DFT results

We ran SOGGA on MoTi₃ [#74] and found that its calculated band gap is 0.0 eV.
We ran GGA-PBEsol on the (010) surface of YIrSi [Pnma] (8.4 Å film) and found that its calculated band gap is 0.0 eV. In the lab, bulk YIrSi (Pnma) shows a band gap of 0 eV (a metal, no gap).
We ran HSE12s on a (10-10) film of Fe2Ge (about 11 Å thick, with Ni for the outermost Fe) and found that its calculated band gap is 0.0 eV.
We ran HSE on NbPd4 [I4/m] and found that its calculated band gap is 0.0 eV.
When a Ca₄Se₅Y(100) slab [#87] (9.2 Å slab) is calculated with HSE, the calculated band gap is 0.0 eV.
We ran r²SCAN+SOC on a Nb₁₀Ta(001) slab [#12] (14.1 Å slab) and found that its calculated band gap is 0.0 eV.
When CsK₃N₈V₄ [#115] is calculated with DD-PBE0 (remark: doubtful: differences from other cells or methods may come from unequal k-meshes, smearings or other settings), the calculated band gap is 0.8 eV.
When AuHf₂Pd₂ [#63] is calculated with HSE03, the calculated band gap is 0.0 eV.
When a BiPSr₂Zn(110) slab [#36] (8.5 Å slab) is calculated with DFT-LDA, the calculated band gap is 0.4 eV.
When a NbRh(101) slab [#123] (11.4 Å slab) is calculated with HSE, the calculated band gap is 0.0 eV. In the lab, bulk NbRh (L1_0, P4/mmm) shows a band gap of 0 eV (a metal, no gap).
When an Al₃V₂(110) slab [#83] (8.5 Å slab) is calculated with HSE, the calculated band gap is 0.0 eV.
We ran WC on an AgAuMg₂(110) slab [#225] (11.5 Å slab) and found that its calculated band gap is 0.0 eV.